vacuum-separated HfO2 (101) slab containing 8 cation planes and constructed from the non-centrosymmetric orthorhombic structure (space group Pca2_1), polarization along c, H2O adsorbed on both sides, 1 per side per 36 Å² surface cell | r²SCAN+rVV10 (remark: not checked against measurements; it may have no barrier to the lower form; only metastable) | interlayer spacing between cation layers 7 and 8 (numbered from the positively polarized surface): 1.687 Å
Pbcn Hf0.5Zr0.5O2 (011) slab in vacuum (12 cation layers), pristine surface, alternating planes of hafnium and zirconium, indexed using lattice parameters 4.9, 5.7 and 5.2 Å | r²SCAN+rVV10 (remark: not checked against measurements) | distance between cation planes 7 and 8, counting from the side with the higher vacuum potential: 1.902 Å | distance between cation planes 8 and 9, counting from the side with the higher vacuum potential: 1.879 Å | distance between cation planes 9 and 10, counting from the side with the higher vacuum potential: 2.002 Å | distance between cation planes 10 and 11, counting from the side with the higher vacuum potential: 1.938 Å | distance between cation planes 11 and 12, counting from the side with the higher vacuum potential: 1.563 Å